Relaxed structures from a DFT study of the gas-phase oxidative addition Ir(CH2CHCH2)(CO)2 + CH4 → IrH(CH2CHCH2)(CH3)(CO)2

They can include metastable forms and fragments. Learned potentials proposed many of the starting structures.

A free molecule (6 C, 9 H, 1 Ir and 2 O atoms, singlet), relaxed in ωB97X-D3(BJ):
18
pbc="F F F"
Ir -0.097 -0.282 -0.295
C 1.781 0.944 -0.849
H 1.392 1.921 -1.147
H 2.534 0.513 -1.514
C 1.766 0.557 0.501
H 2.458 -0.226 0.827
C 0.677 0.919 1.364
H 0.287 1.941 1.311
H 0.664 0.484 2.367
C -1.773 -1.116 0.728
H -1.797 -0.751 1.765
H -2.731 -0.848 0.255
H -1.72 -2.214 0.76
C -0.362 -1.416 -1.794
O -0.5 -2.13 -2.674
C -1.242 1.221 -0.841
O -1.971 2.055 -1.1
H 0.635 -1.573 0.337

A free molecule (6 C, 9 H, 1 Ir and 2 O atoms, singlet), relaxed in ωB97X-D3(BJ):
18
pbc="F F F"
Ir 0.124 0.645 0.214
C -0.156 -0.487 -1.82
H 0.59 -0.022 -2.47
H -1.154 -0.604 -2.25
C 0.223 -1.33 -0.768
H -0.534 -2.01 -0.369
C 1.41 -1.113 0.014
H 2.343 -0.86 -0.499
H 1.545 -1.752 0.892
C -1.238 -0.444 1.452
H -1.624 0.167 2.282
H -2.107 -0.812 0.882
H -0.729 -1.311 1.902
C -1.225 1.986 0.226
O -2.055 2.767 0.265
C 1.533 1.712 -0.597
O 2.386 2.35 -0.999
H 0.666 1.119 1.643
